First-principles data

HSE06-D3(BJ)//r2SCAN+rVV10 run on surface-fluorinated α-Al₂O₃(0001), 15.3 F nm⁻², reaction Al(HCOO)* + F* + HCOOH(g) → Al(HCOO)2* + HF(g) at a top Al atom (originally bonded to 3 O and 3 F), simulation cell with a 1.37 nm² cross-section parallel to the surface (remark: not checked against measurements) finished: energy of reaction for ligand uptake = 0.63 eV